Calculated properties

We ran PBEsol on WC-type MoP and found that its formation enthalpy is -0.8 eV atom⁻¹.
We ran GW (G0W0 from PBEsol) on Tl3SbS3 (R3m) (+4.5% shear strain between [0001] and [1-100]) (remark: doubtful: the k-points may have missed a band edge, or a crossing of bands) and found that its theoretical bandgap energy is 1.6 eV. In the lab, unstrained Tl3SbS3 (R3m) shows a band gap of 1.48 eV (direct).
We ran PBE on a two-dimensional structure of GaN and found that its theoretical bandgap energy is 2.2 eV.
When EuCdZn10 (I4_1/amd) is calculated with PBE+U, the formation enthalpy is -0.2 eV atom⁻¹.
When ordered NbAs0.25P0.75 (Cm) (+1% biaxial strain in the (001) plane) is calculated with LDA, the ΔE vs. the undeformed cell is 3.020 meV/atom and the mean in-plane stress σ_∥ (positive = tensile) is 3.059 GPa.
When CuPt-ordered GaP0.5As0.5 is calculated with r2SCAN, the theoretical bandgap energy is 1.5 eV. Experimentally, GaP0.5As0.5 (alloy, F-43m) has a band gap of 2.05 eV.
When TlGe3VO9 (P-6c2) is calculated with r2SCAN, the maximum site-projected spin moment is 0.000 μB.
When Mo3ReSe8 (Pmm2) is calculated with r2SCAN+rVV10, the V/N is 21 Å³/atom.
We ran PBEsol+U on GdZnTl (P6_3/mmc) and found that its magnetic moment is 2.5 Bohr magnetons per atom.
When Sr2HfSnO6 (P4/mmm) is calculated with PBEsol, the ρ_calc is 6.950 g/cm^3, the nearest-neighbor distance averaged over all atoms is 2.202 Å, the unit cell dimension a is 4.090 Å, the cell parameter along the c axis is 8.121 Å and the average of the 4 shortest interatomic distances from the Sn site is 2.034 Å.
We ran r2SCAN+rVV10 on CaFeSi2O6 (C2/c) (remark: doubtful: the gap is so narrow that the bands may be crossed or inverted) and found that its theoretical bandgap energy is 0.1 eV.
When SnPb2CGe2 (I-4m2) is calculated with r2SCAN, the ρ_calc is 7.272 g/cm^3, the nearest-neighbor distance averaged over all atoms is 2.520 Å, the unit cell dimension a is 4.183 Å, the cell parameter along the c axis is 18.02 Å and the average of the 2 shortest interatomic distances from the Pb site is 2.422 Å.
We ran PBE+U on BaCa2V6O15 (P1) and found that its unit cell dimension a is 3.849 Å, its unit-cell edge length b is 8.498 Å and its cell parameter along the c axis is 9.472 Å.
We ran PET-OMAD-S+D3(BJ) (machine-learned potential) on MgCdPI (P3m1) (+0.5% biaxial strain in the (0001) plane) and found that its V/N is 29 Å³/atom.
We ran PET-OMAD-S+D3(BJ) (machine-learned potential) on ordered WS0.75Se1.25 (P3m1) (P3m1 order with 30% unlike pairs) and found that its formation enthalpy is -0.7 eV atom⁻¹.
When ZrPt3Si4 (Pm) (+3% biaxial strain in the (001) plane) is calculated with PBEsol, the V/N is 16 Å³/atom.